Calculated properties

r2SCAN+U predicts that silver manganese fluoride (Ag2MnF8) (P-3m1, trigonal) has a V/N of 13.4 A^3/atom.